According to r²SCAN+rVV10, a (001)-oriented Yb$_3$SiO surface (space group No. 62) has a surface energy of 1.06 J/m². According to r2SCAN meta-GGA, a (11$\bar{2}$0)-oriented ordered Mg$_{0.5}$Zn$_{0.5}$O surface (space group No. 156) has a surface energy of 1.35 J/m². At the r2SCAN meta-GGA level, a (100)-oriented Ca$_{24}$PdSn$_3$O$_{32}$ surface (space group No. 99) shows a surface energy of 0.73 J/m². At the r2SCAN meta-GGA level, a (101)-oriented Ga$_{16}$Hg$_5$Ge$_3$As$_{24}$ surface (space group No. 25) shows a surface energy of 0.65 J/m². According to r²SCAN+rVV10, a (0001)-oriented Sc$_{15}$Cs$_7$S$_{18}$ surface (space group No. 148) has a surface energy of 0.08 J/m². According to r2SCAN meta-GGA, a (10$\bar{1}$0)-oriented Ga$_2$Ir$_5$La$_2$ surface (space group No. 166) has a surface energy of 1.83 J/m². At the r2SCAN meta-GGA level, a (10$\bar{1}$2)-oriented 4H-MnBaO$_3$ surface shows a surface energy of 1.14 J/m². According to r²SCAN+rVV10, a (101)-oriented YAgCs$_2$Br$_4$Cl$_2$ surface (space group No. 139) has a surface energy of 0.27 J/m². At the DFT (PBEsol) level, the (01-15) surface of BaPdPt2 (space group R-3m) shows a surface energy of 1.21 J/m². According to r²SCAN+rVV10, the (01-12) surface of SrAg2GeS4 (space group P3221) has a surface energy of 0.56 J/m². At the r2SCAN meta-GGA level, a (010)-oriented GaSi$_3$C$_3$N surface (space group No. 6) (remark: may be polar) shows a surface energy of 2.82 J/m². According to r2SCAN meta-GGA, a (11$\bar{2}$0)-oriented Co$_8$V$_5$Ti$_3$Li$_3$Si$_8$ surface (space group No. 160) (no spin) has a surface energy of 2.90 J/m². At the r²SCAN+rVV10 level, a (010)-oriented Y$_2$SeS$_2$ surface (space group No. 71) shows a surface energy of 0.60 J/m². At the r2SCAN meta-GGA level, the (100) surface of (NH4)3NaSn4F12 (space group P1) shows a surface energy of 0.18 J/m². According to r2SCAN meta-GGA, the (121) surface of HfZr2S (space group P42/n) has a surface energy of 1.61 J/m². According to r2SCAN meta-GGA, the (210) surface of CuAlO2 (space group Pna21) has a surface energy of 1.19 J/m². According to r2SCAN meta-GGA, a (211)-oriented La$_2$SiC surface (space group No. 122) has a surface energy of 0.93 J/m². At the r2SCAN meta-GGA level, a (001)-oriented Be$_7$Co$_4$Ti$_3$Si surface (space group No. 71) (no spin) shows a surface energy of 2.44 J/m². At the r2SCAN meta-GGA level, a (10$\bar{1}$1)-oriented Rh$_7$Hf$_6$As$_3$Te$_4$ surface (space group No. 146) shows a surface energy of 1.38 J/m². At the r²SCAN+rVV10 level, a (10$\bar{1}$0)-oriented Bi$_3$Zr$_2$Mg$_3$ surface (space group No. 193) shows a surface energy of 0.46 J/m². According to r2SCAN meta-GGA, a (100)-oriented Nb$_2$Cd$_2$O$_7$ surface (space group No. 109) has a surface energy of 1.14 J/m². At the r2SCAN meta-GGA level, a (10$\bar{1}$0)-oriented RhSi surface (space group No. 194) (remark: perhaps lowered by a distortion) shows a surface energy of 1.43 J/m². According to r2SCAN meta-GGA, a (100)-oriented RuTiLa$_2$O$_6$ surface (space group No. 14) has a surface energy of 1.43 J/m². At the r²SCAN+rVV10 level, a (1$\bar{1}$0)-oriented Al$_7$Sb$_2$Te$_8$ surface (space group No. 1) (remark: may be polar) shows a surface energy of 0.56 J/m².